We ran PBEsol on HSE06 geometries on P on In's site next to P on In's site in zinc-blende InP (space group F-43m) (charge -1, spin 1/2, about C1 symmetry, nucleus: P with 2 P at 2.23 to 2.24 Å, part of the defect and with the most spin) (remark: this charge is never the stable one; the isotropic part lacks core polarization; in a test radical the isotropic part was over 25% off the all-electron value) and found that its isotropic ³¹P hyperfine coupling a is 423 MHz and its axial ³¹P hyperfine coupling b (A∥ = a + 2b) is 110 MHz.